First-principles data

Calculations on an ultrathin sheet of LuLaTe6 (+1.5% biaxial strain in its plane) with DFT-PBEsol (remark: doubtful) yield a N(E) within ~0.2 eV of E_F of 0.303 states/eV per atom.
Calculations on NiIn2 in P-3m1 with RPBE yield a N(E) within ~0.2 eV of E_F of 0.589 states/eV per atom and a Fermi-surface average of v_F of 6.159 10⁵ m/s.
Calculations on Pd2Si in P63/mmc (at 6 GPa) with SCAN yield a N(E) within ~0.2 eV of E_F of 0.422 states/eV per atom.
With DFT-PBE, we obtain for ZrNbCN in P4/mmm a N(E) within ~0.2 eV of E_F of 0.369 states/eV per atom and a Fermi-surface average of v_F of 7.804 10⁵ m/s.
Calculations on WPtS4 in P-6m2 with DFT (LDA) yield a N(E) within ~0.2 eV of E_F of 0.484 states/eV per atom.
With r²SCAN+rVV10, we obtain for SnGe2C in P3m1 a N(E) within ~0.2 eV of E_F of 0.394 states/eV per atom and a Fermi-surface average of v_F of 8.088 10⁵ m/s.
With DFT-PBEsol, we obtain for CdTi2SiO6 in P-3m1 a N(E) within ~0.2 eV of E_F of 0.362 states/eV per atom.
With revPBE, we obtain for TaIrCo2 in P4/mmm a N(E) within ~0.2 eV of E_F of 0.835 states/eV per atom and a Fermi-surface average of v_F of 2.983 10⁵ m/s.
Calculations on Co2GeSi in P4/mmm with DFT-PBEsol yield a N(E) within ~0.2 eV of E_F of 0.856 states/eV per atom, a Fermi-surface average of v_F of 2.770 10⁵ m/s, a degree of spin polarisation around E_F of -52.19 % and a maximum spin magnetic moment on a single atom of 0.590 μ_B.
With PBE+D3(BJ), we obtain for NbSbI in P3m1 (remark: doubtful) a N(E) within ~0.2 eV of E_F of 0.869 states/eV per atom.
With DFT-r2SCAN, we obtain for W4MoN5 in Cm a N(E) within ~0.2 eV of E_F of 0.509 states/eV per atom.
Calculations on MoTiTe4 in P-3m1 (on the lattice of HfTiTe4) with rev-vdW-DF2 yield a N(E) within ~0.2 eV of E_F of 0.588 states/eV per atom.
With LAK, we obtain for GdPd in Cmcm (-1.5% uniaxial strain along [010]) a N(E) within ~0.2 eV of E_F of 0.563 states/eV per atom, a Fermi-surface average of v_F of 4.969 10⁵ m/s, a degree of spin polarisation around E_F of 3.23 % and a maximum spin magnetic moment on a single atom of 6.876 μ_B.
With DFT-r2SCAN, we obtain for Sr2TiNbO6 in P4/mmm (on the lattice of Sr2ZrNbO6) a N(E) within ~0.2 eV of E_F of 0.231 states/eV per atom.
Calculations on HfZr2CN2 in P3m1 (-2% biaxial strain in the (11-20) plane) with PBE+rVV10L yield a N(E) within ~0.2 eV of E_F of 0.283 states/eV per atom.
Calculations on Hf2CN in R-3m with DFT-PBE yield a N(E) within ~0.2 eV of E_F of 0.222 states/eV per atom and a Fermi-surface average of v_F of 9.070 10⁵ m/s.
With SCAN, we obtain for Ba2ZnGeO5 in Pmm2 a N(E) within ~0.2 eV of E_F of 0.102 states/eV per atom.
With rSCAN, we obtain for In2Al2AsSb3 in Imm2 (at 2 GPa) a N(E) within ~0.2 eV of E_F of 0.446 states/eV per atom.
Calculations on TaWC2 in R-3m with DFT-PBEsol yield a N(E) within ~0.2 eV of E_F of 0.381 states/eV per atom and a Fermi-surface average of v_F of 7.343 10⁵ m/s.
Calculations on ThCr2Si2-type LaCo2P2 with DFT-r2SCAN yield a N(E) within ~0.2 eV of E_F of 0.783 states/eV per atom.
Calculations on Ge2C3 in R3m (-3% biaxial strain in the (0001) plane) with rVV10 (remark: doubtful) yield a N(E) within ~0.2 eV of E_F of 0.148 states/eV per atom.
Calculations on WMoP2I2 in P-6m2 with r²SCAN+rVV10 yield a N(E) within ~0.2 eV of E_F of 0.553 states/eV per atom.
Calculations on LaRh2As2 in P4/nmm (+0.75% biaxial strain in the (001) plane) with DFT (LDA) yield a N(E) within ~0.2 eV of E_F of 0.728 states/eV per atom.
With DFT-PBEsol, we obtain for a sheet of VSnS4 (-2% uniaxial strain in its plane, at right angles to a shortest lattice vector) a N(E) within ~0.2 eV of E_F of 0.410 states/eV per atom, a degree of spin polarisation around E_F of 55.67 %, a maximum spin magnetic moment on a single atom of 0.721 μ_B, an elastic strain energy of 3.236 meV per atom and an in-plane uniaxial stress (+ tensile, − compressive) of -1.491 N/m.
With SCAN, we obtain for Ru3Sn2 in R-3m a N(E) within ~0.2 eV of E_F of 0.738 states/eV per atom, a degree of spin polarisation around E_F of -30.15 % and a maximum spin magnetic moment on a single atom of 0.554 μ_B.
Calculations on AuAg3 in Pmmn (+2.4% uniaxial strain along [010]) with LAK yield a N(E) within ~0.2 eV of E_F of 0.220 states/eV per atom.
Calculations on TaSiC2 in P3m1 with WC yield a N(E) within ~0.2 eV of E_F of 0.224 states/eV per atom.
With DFT-r2SCAN, we obtain for Ag3In2Sn in P4/mmm a N(E) within ~0.2 eV of E_F of 0.351 states/eV per atom.
With DFT-PBEsol, we obtain for La2MnTiO6 in Fm-3m a N(E) within ~0.2 eV of E_F of 0.294 states/eV per atom, a degree of spin polarisation around E_F of -95.84 % and a maximum spin magnetic moment on a single atom of 1.161 μ_B.
Calculations on W2As3 in C2/m (-0.8% uniaxial strain along [100]) with DFT-PBE yield a N(E) within ~0.2 eV of E_F of 0.373 states/eV per atom, an elastic strain energy of 0.477 meV per atom and a stress along the uniaxial loading direction (positive for tension) of -1.049 GPa.
Calculations on BaCaW2S6 in P4/mmm (on the lattice of SrCaW2S6) with DFT-PBEsol (remark: doubtful) yield a N(E) within ~0.2 eV of E_F of 0.319 states/eV per atom.
With DFT-PBE, we obtain for Cu3GaN in Pm-3m (at 5 GPa) a N(E) within ~0.2 eV of E_F of 0.374 states/eV per atom.